Calculated properties

At the r2SCAN+rVV10 level, Br1 O1 Tl1 (No. 59) shows a density-of-states mass of the electrons of 0.21 mₑ, an electron mass in the lightest direction of 0.18 mₑ, an electron mass in the heaviest direction of 0.24 mₑ, an electrons' distance to the next band at their edge of 2.44 eV, a density-of-states mass of the holes of 4.87 mₑ and a hole mass in the lightest direction of 0.75 mₑ.

At the r²SCAN level, Al2 O6 W1 (No. 162) shows a density of 6.62 g/cm³, an energy above competing phases of 34 meV/atom and a cohesive energy of 6.41 eV/atom.